DFT results

PBE0@PBE run on InAl₂N₃ (Cmc2₁), +1% biaxial strain parallel to (001) finished: calculated smallest direct gap = 3.982 eV
PW91 run on CrMoN2 (P-3m1) finished: density of states within about 0.2 eV of the Fermi level = 0.646 states/eV per atom, mean Fermi velocity = 4.541 10⁵ m/s
GLLB-SC run on rock salt SrS finished: hole mass (harmonic mean over directions) = 0.670 m_e
DFT-LDA run on Sr₂HfSnO₆ (I4/m) finished: calculated smallest direct gap = 4.476 eV
DFT-LDA run on KLi₂BN₂ (I4/mmm), +1% biaxial strain parallel to (110) finished: volume = 11.2 Å³/atom
SCAN run on Li₂PbGa (P4/mmm) finished: volume = 18.5 Å³/atom
DFT (PBE) run on PbZnTe₂, free-standing 2D crystal, strained +0.5% along both in-plane axes finished: mean distance to the nearest neighbour = 2.816 Å, height between the outermost atoms = 5.231 Å, shortest distance from Te to its first shell of neighbours = 2.614 Å, longest distance from Te to its first shell of neighbours = 3.024 Å
LAK run on BiSb₅Se₉, free-standing 2D crystal, +2.4% in-plane uniaxial strain perpendicular to the shortest lattice vector, other dimensions fixed finished: electron affinity = 4.73 eV
PBE+rVV10L run on AuGaS₂ (P6̄m2) (remark: doubtful: it includes the strain energy of another functional's geometry) finished: formation energy = -0.15 eV/atom
DFT (PBEsol) run on Na3Cu5O4 (Cm) finished: mean distance from the Na site to its first shell of neighbours = 2.294 Å
DFT (PBE) run on Cd₃SSe₂ (Immm) finished: volume = 22.6 Å³/atom
DFT (PBE) run on α-Al₂S₃ finished: calculated band gap = 3.09 eV [measured: band gap = 4.1 eV]
SCAN run on CdMnTe₂ (Cm) (remark: doubtful: it includes the strain energy of another functional's geometry) finished: formation energy = -0.48 eV/atom
DFT (PBEsol) run on SnGe₂O₆ (C2) finished: electron effective mass = 0.38 m_e
PBE+D3(BJ) run on AlBNAs (P6̄m2) (remark: doubtful) finished: lowest optical phonon at the zone centre (negative if imaginary) = -107.2 cm⁻¹, mean electronic relative permittivity = 11.92, long-wavelength refractive index (mean over directions) = 3.453
r2SCAN meta-GGA run on SrCu2As2 (P-3m1) finished: lattice constant a = 4.055 Å, lattice constant c = 7.243 Å, density = 5.871 g/cm³, mean distance to the nearest neighbour = 2.536 Å, shortest distance from Cu to its first shell of neighbours = 2.390 Å, longest distance from Cu to its first shell of neighbours = 2.450 Å
DFT (PBEsol) run on ZrSi3O8 (C222) finished: volume = 10.0 Å³/atom
PW91 run on Cd₃MgSn₂O₈ (Pm), +1% biaxial strain parallel to (100) (remark: doubtful) finished: hole mass (harmonic mean over directions) = 3.247 m_e
RPBE run on BaB2S4 (Cc), +2.4% biaxial strain in the (100) plane, other dimensions held finished: electron effective mass = 1.18 m_e
MS2 run on Y4BiAsO4 (C2/m) finished: volume = 19.0 Å³/atom
DFT (PBE) run on HfZrN2 (P4/mmm), -1.5% uniaxial strain along [110] finished: volume = 11.8 Å³/atom
Stillinger-Weber (force field) run on CdZnS₂ (P4̄m2), -1.5% [100] uniaxial strain finished: lowest optical phonon at the zone centre (negative if imaginary) = 131.5 cm⁻¹
MACE-MPA-0 (machine-learned potential) run on Sr₃ZrSn₂O₉ (Pmm2) finished: volume = 14.2 Å³/atom
PET-OMat-S (machine-learned potential) run on Hf₂NbMoN₄ (P3m1), +0.8% biaxial strain parallel to (0001) finished: energy relative to the unstrained cell = 1.747 meV/atom, mean in-plane stress, positive in tension = 3.060 GPa